Simulation summary

We ran HSE06 on r2SCAN geometries on a Ga atom (bonded to 4 O; 3.76 Å from the defect) at an O vacancy holding one H (charge -1; as H on metal; the missing O was bonded to 2 In and 1 Ga; nearest metals Ga at 1.7 Å, In at 1.9 Å, Ga at 3.3 Å, Zn at 3.6 Å and In at 3.7 Å) in amorphous InGaZnO4 of low density (4.75 g/cm³) (remark: such values missed their lab check; a learned potential made the glass; it may ionize in a larger cell; metals trap two of the electrons, and in HSE06 such forms are almost never as stable as charge +1) and found that its ⁷¹Ga quadrupole coupling constant (C_Q) is -29.1 MHz.